the Li12Cd6In (21-31) surface (R-3) was studied in r²SCAN, where its specific surface energy equals 0.68 J/m2.
the Pb15MgTe16 (310) surface (Im-3m) was studied in r²SCAN, where its specific surface energy equals 0.25 J/m2.
Within r²SCAN, the (0001) surface of W6Fe7 (R-3m) is found to have a specific surface energy of 3.10 J/m2.
the CoSi3P3 (010) surface (P21) (nonmagnetic calculation) was studied in r²SCAN (remark: may be polar), where its specific surface energy equals 1.45 J/m2.
Within r²SCAN, the Ta7Nb (100) surface (I4/mmm) is found to have a specific surface energy of 2.53 J/m2.
Within PBEsol, the Nd3B2N4 (101) surface (Immm) is found to have a specific surface energy of 1.57 J/m2.
Within r²SCAN, the Hf5Sn3 (10-12) surface (P63/mcm) is found to have a specific surface energy of 1.60 J/m2.
the CdZn4Se4S (100) surface (Imm2) was studied in r²SCAN, where its specific surface energy equals 0.42 J/m2.
the Te17Se12 (11-1) surface (P1) was studied in r²SCAN+rVV10 (remark: may be polar), where its specific surface energy equals 0.22 J/m2.
Within r²SCAN, the Sc2Ti3Si4 (100) surface (P21/c) is found to have a specific surface energy of 1.75 J/m2.
Within r²SCAN+rVV10, the Li2ZrN2 (0001) surface (P-3m1) is found to have a specific surface energy of 0.70 J/m2.
Within PBEsol, the Zr2GeN (10-10) surface (P63/mmc) is found to have a specific surface energy of 1.56 J/m2.
Within r²SCAN+rVV10, the Sc4Au3Al (01-18) surface (R-3m) is found to have a specific surface energy of 1.45 J/m2.
Within r²SCAN+rVV10, the SbBr3 (121) surface (Pnma) is found to have a specific surface energy of 0.17 J/m2.
the CaMn(C3H2O4)2·4H2O (10-1) surface (C2/c) was studied in r²SCAN+U+rVV10, where its specific surface energy equals 0.20 J/m2.
Within r²SCAN, the BePbP2 (001) surface (I-42d) is found to have a specific surface energy of 0.66 J/m2.
The (110) surface of Zr2ZnGa2 (P4/mbm) was studied in r²SCAN, where its specific surface energy equals 1.84 J/m2.
Within r²SCAN, the MoCr7 (11-23) surface (R-3m) (nonmagnetic calculation) is found to have a specific surface energy of 3.63 J/m2.
Within r²SCAN+rVV10, the AgZnGaSe3 (201) surface (C222) is found to have a specific surface energy of 0.52 J/m2.
the C6H6O8N4F4 (10-1) surface (P21/c) was studied in r²SCAN+rVV10, where its specific surface energy equals 0.24 J/m2.
Within r²SCAN, the Ta2CuGa3 (10-11) surface (P63/mmc) is found to have a specific surface energy of 1.93 J/m2.
Within r²SCAN, the (301) surface of Nb8Zn (I4/mmm) is found to have a specific surface energy of 2.23 J/m2.
Within r²SCAN+rVV10, the (110) surface of luzonite-type InGa3P4 (P-43m) is found to have a specific surface energy of 0.97 J/m2.
the Sr2ScIrO6 (021) surface (C2/m) was studied in r²SCAN, where its specific surface energy equals 1.48 J/m2.
the chalcopyrite ZnSnSb2 (110) surface was studied in r²SCAN, where its specific surface energy equals 0.54 J/m2.
Within r²SCAN, the (10-11) surface of BaPd3Sn2 (P6mm) is found to have a specific surface energy of 0.67 J/m2.
Within r²SCAN+rVV10, the Ca35ZrN12Te18 (1-10) surface (P1) (remark: may be polar) is found to have a specific surface energy of 0.82 J/m2.
the Zn4OS3 (100) surface (P-43m) was studied in r²SCAN+rVV10, where its specific surface energy equals 0.93 J/m2.
Within r²SCAN+rVV10, the SrPd2As2 (104) surface (I4/mmm) is found to have a specific surface energy of 0.91 J/m2.
Within r²SCAN+rVV10, the (011) surface of C4S6 (P21/c) is found to have a specific surface energy of 0.21 J/m2.
The (100) surface of Gd2Mo3O12 (Pba2) was studied in r²SCAN (remark: perhaps lowered by a distortion), where its specific surface energy equals 0.63 J/m2.
Within r²SCAN+rVV10, the beta-P4S5 (001) surface is found to have a specific surface energy of 0.17 J/m2.